According to PBE0-D3(BJ), the gas-phase reaction AlH3(OH2) → AlH3 + H2O has a Al-O distance to the leaving ligand in the reactant of 2.033 Å, a total Wiberg-Mayer bond order to the leaving ligand of 0.33, a relaxed force constant of the bond that breaks of 82 N/m, a Bader charge on the leaving ligand in the reactant of 0.00 e and an electronic dissociation energy to unrelaxed fragments of 99 kJ/mol.
At the PBE0-D3(BJ) level, the gas-phase reaction AlCl2(OtBu) → AlCl2 + OtBu shows a Al-O distance to the leaving ligand in the reactant of 1.661 Å, a total Wiberg-Mayer bond order to the leaving ligand of 0.83, a relaxed force constant of the bond that breaks of 438 N/m, a Bader charge on the leaving ligand in the reactant of -0.82 e and an electronic dissociation energy to unrelaxed fragments of 468 kJ/mol.